CuMgO2 in No. 166 by MACE-MPA-0 (machine-learned potential) → volume 9.7 Å³/atom
GeSi2O6 in C2, +0.5% biaxial strain in the (001) plane by HSE → calculated smallest direct gap 6.964 eV
BaCaTi2O6 in Fm-3m, +1% biaxial strain in the (110) plane by rigid-ion Morse (force field) (remark: without LO-TO splitting) → highest zone-center phonon frequency 829 cm-1
Sn2GeSiO8 in No. 156 by GGA-PBEsol → hole mass (harmonic mean over directions) 2.575 m_e
cubic TiBaO3 by GGA-PBE → shear modulus (Hill average) 106.4 GPa, Young's modulus (Hill average) 261.8 GPa, elastic constant C11 279.6 GPa, elastic constant C12 102.8 GPa, elastic constant C44 120.4 GPa; vs experiment: Young's modulus 120 GPa (cubic, ceramic, above Tc), C11 214 GPa (cubic), C12 140 GPa (cubic), C44 119 GPa (cubic); TiBaO3 (tetragonal, P4mm): shear modulus 67 GPa (polycrystal, 293 K)
SnZnNiFe in No. 99 by GGA-PBE → density of states within about 0.2 eV of the Fermi level 0.758 states/eV per atom, mean Fermi velocity 2.914 10⁵ m/s, spin polarisation near the Fermi level -51.72 %, largest spin moment on one atom 2.510 μB
Al2TaSc in No. 31, biaxially strained by +1% in the (001) plane by GGA-PBEsol → density of states within about 0.2 eV of the Fermi level 0.628 states/eV per atom, energy relative to the unstrained cell 1.633 meV/atom, mean in-plane stress, positive in tension 1.455 GPa
PbHfBa2O6 in No. 123, under uniaxial strain of +1.2% in the [001] direction by GGA-PBE → energy relative to the unstrained cell 1.421 meV/atom, uniaxial stress, positive in tension 2.397 GPa
Ag6CSe in No. 187 by GGA-PBE → volume 18.3 Å³/atom
GaTlSSe in No. 187 by SevenNet-l3i5+D3(BJ) (machine-learned potential) (remark: doubtful: it relaxed to a cell whose proportions differ from the given one's by over 8%; without LO-TO splitting) → highest zone-center phonon frequency 268 cm-1
Zr2N2O in No. 139 by GGA-PBEsol → bulk modulus 157 GPa
monoclinic InGaO3 in C2/m, at 10 GPa by GGA-PBE → calculated smallest direct gap 1.899 eV; vs experiment: InGaO3 (β-Ga2O3 type, C2/m) at ambient pressure: band gap 3.3 eV (approximate)
YSb in Fm-3m, on the lattice of YAs by GGA-PBEsol → mean distance to the nearest neighbour 2.875 Å, mean distance from the Sb site to its 6 nearest neighbours 2.875 Å
Ge2Si3C3Sn2 in No. 160 by PET-OMat-S (machine-learned potential) → formation energy 0.43 eV/atom
SnSi in No. 51, biaxially strained by -1% in the (010) plane by MACE-MPA-0 (machine-learned potential) → energy relative to the unstrained cell 1.291 meV/atom, mean in-plane stress, positive in tension -0.783 GPa
TaAlSn2O6 in No. 123 by GGA-PBE → hole mass (harmonic mean over directions) 0.373 m_e
TiHf3C4 in No. 123 by PET-MAD-S 1.6 (machine-learned potential) → volume 12.0 Å³/atom
ZnMgTe2 in No. 156, biaxially strained by -2.4% in the (0001) plane by GGA-PBEsol → volume 29.6 Å³/atom
Cu5Ca in No. 216 by GGA-PBE (remark: doubtful) → density of states at the Fermi level 0.555 states/eV per atom
ZnMg2O3 in No. 164, biaxially strained by -2.4% in the (0001) plane by HSE06@PBE → calculated smallest direct gap 5.273 eV
Cd2SnO4 in Fd-3m by MACE-MPA-0 (machine-learned potential) → formation energy -1.37 eV/atom
BiCd2 in No. 227 by GGA-PBE → density 9.211 g/cm³, mean distance to the nearest neighbour 3.198 Å, lattice constant a 8.553 Å, mean distance from the Cd site to its 6 nearest neighbours 3.024 Å
SnHfO4 in No. 30 by GW (G0W0 from PBE) → calculated band gap 4.65 eV
V2Tm2O7 pyrochlore by PBE+U → formation energy -3.26 eV/atom